cation-first CdSe-on-GaInAs<sub>2</sub> heterojunction at a strain of +2.5%
functional: HSE06 with PBE spin-orbit shift and PBE potential alignment
remark: positive if it keeps its carrier in the second material
valence band offset: 1.20 eV
ΔE<sub>c</sub>: -0.100 eV

SrSn [Cmcm]
functional: DFT-r2SCAN
crystal density: 4.91 g cm⁻³
cohesive energy (E<sub>coh</sub>): 3.32 eV per atom
total density of states (TDOS) at E<sub>F</sub>: 0.37 per eV per atom
measured: density = 5.02 g/cm³ (CrB type, X-ray diffraction)

Mg<sub>2</sub>RuH<sub>6</sub> [Fm-3m]
functional: r²SCAN+rVV10
crystal density: 3.62 g cm⁻³
E<sub>compound</sub> − E<sub>competing</sub> phases: -103 meV atom⁻¹
cohesive energy (E<sub>coh</sub>): 3.11 eV per atom

Si: the Si(001) surface with 1 Al, 2 O and 1 H added, structure 7d2d88
functional: our DFT code (PBEsol)
E − E<sub>start</sub>: -1.19 eV

AcPtInSn<sub>2</sub> [P4mm], (112) surface plane
functional: RPBE
DFT-RPBE CH<sub>3</sub> adsorption energy: 0.82 eV
RPBE-calculated carbon adsorption energy ΔE_C*: 3.52 eV
difference in adsorption energy (C minus CH<sub>3</sub>) calculated with the RPBE functional: 2.70 eV

LaPtInSn2 [P4/nmm]
functional: DFT-r2SCAN
net magnetization: 0.00 μB per atom

H/Si<sub>1</sub>Ge<sub>1</sub>/CN under 1% tensile strain at a hole density of 2.45×10¹³ cm⁻²
functional: DFT-r2SCAN
Stark contribution to the band-gap shift: -48 meV

AsH<sub>3</sub> adsorbed on a Ge–Ge dimer of the Si(100) surface
functional: CCSD(T) embedded in MP2
BE of the undissociated molecule: 0.631 eV
hydrogen migration barrier: 0.560 eV
E<sub>bind</sub> (dissociative adsorption): 2.35 eV
energy released by dissociation (−ΔE<sub>diss</sub>): 1.71 eV

GaAs with Zn impurities at 10^17 cm⁻³, grown at 800 °C under conditions corresponding to 0 on a scale from anion-poor (0) to anion-rich (1)
functional: our DFT code (r²SCAN)
log10 of the hole concentration in cm⁻³: 17.44
log₁₀(solubility/cm⁻³): 19.81
chemical-potential supersaturation: -0.970 eV

NaMg<sub>4</sub>V<sub>3</sub>O<sub>12</sub> [I-42d]
functional: the study of doping limits (r²SCAN, against HSE06's band edges)
n-type Fermi-level limit below E<sub>C</sub>: 0.42 eV
p-type doping limit relative to the valence band maximum: 1.58 eV

Pt<sub>5</sub>Si [I4/mcm], (103) surface plane
functional: DFT-r2SCAN
surface energy per unit area: 1.47 J/m²

TbNiSi<sub>3</sub> [Cmmm]
functional: DFT-r2SCAN
remark: 4f moments left out
net magnetization: 0.00 μB per atom

H3CO–Si(O)(O)–Si(CH2)–F dimers at −1% strain
functional: Quantum ESPRESSO (PBE, equivalent core)
ΔBE(Si 2p, right atom): 1.14 eV

CaThSi3 [Cmmm]
functional: r²SCAN+rVV10
formation energy: -0.49 eV per atom

La<sub>5</sub>Sn<sub>3</sub> [I4/mcm]
functional: DFT-PBE
crystal density: 6.67 g cm⁻³
cohesive energy (E<sub>coh</sub>): 4.54 eV per atom
total density of states (TDOS) at E<sub>F</sub>: 1.37 per eV per atom

mixed H/OH-terminated diamond (111) surface (H:OH = 2:1)
functional: DFT-PBEsol
E<sub>grafting</sub>: 0.303 eV per site